Calculated properties

TASK gives substitutional titanium (Ti_In) near the interface in an amorphous HfO$_2$-on-In$_2$O$_3$ stack, both layers amorphous (at a depth of 3.0 Å in amorphous In$_2$O$_3$ from interface 1) (remark: one site in one model; a metastable level in HSE06; the glass itself may hold the carrier) a Fermi level above the amorphous In$_2$O$_3$ VBM at which charge states +2 and +1 have equal formation energy of 0.21 eV.